Calculated properties

Task: estimate the DFT (r2SCAN) result for Ga₃AlNAs₃ in P3m1, #156.
Answer: calculated electronic band gap 0.00 eV

Task: estimate the AM05 result for BaYCu₂Ga₂ in P3̄m1, #164.
Answer: heat of formation -0.38 eV/atom

Q: What does MGGAC give for LaCu2BiO2Se2 in P4mm?
A: The electron effective mass m* is 0.26 m0.

Q: What does DFT (PBEsol) give for Au2Al in Immm (on the lattice of Cd2Al)?
A: The density of states within about 0.2 eV of the Fermi energy is 0.381 states/eV per atom and the average Fermi velocity is 9.794 10⁵ m/s.